Simulation summary

gaseous Ge(tBu)Cl3, name: (tert-butyl)trichlorogermane by ωB97X-D3(BJ) -> Hirshfeld charge on the Ge atom 0.41 e, Hirshfeld charge on the tert-butyl ligand 0.02 e, Hirshfeld charge on each Cl atom -0.14 e
Rh (Fm-3m), freestanding 1.1 nm (111) film, 5 atomic planes, ordered array of 8 O adatoms per nm² on the upper surface by r²SCAN (remark: this method missed its lab check on elements' work functions; magnetic here, unlike the bulk, perhaps spuriously) -> work function (mean of the top and bottom faces) 5.64 eV
surface step SiH4* + Br* ⟶ SiH3* + HBr* on Mo3Si(110) terminated by Si by rev-vdW-DF2 (remark: this method missed its lab check) -> activation barrier from the separately adsorbed reactants 1.42 eV
oxygen vacancy near the a-HfO2/a-InGaZnO4 interface, 2.0 Å into the amorphous InGaZnO4 from interface 2, total charge +1, reaction: H in the O vacancy → the vacancy + H on a nearby anion by r²SCAN + harmonic transition-state theory (remark: one path at one site in one model; only H's modes are counted; no tunnelling; not checked against measurements) -> kinetic isotope effect on the reverse rate, hydrogen over deuterium (at 125 °C) 5.4, kinetic isotope effect on the reverse rate, hydrogen over deuterium (at 400 °C) 2.7